Computed values

At the HSE level, CuAuAgIn [I-4m2] (constrained to the PdAuAgIn lattice) shows a D(E) averaged from about 0.2 eV below to about 0.2 eV above EF of 0.236 states/eV per atom and a mean Fermi velocity ⟨vF⟩ of 15.31 10⁵ m/s.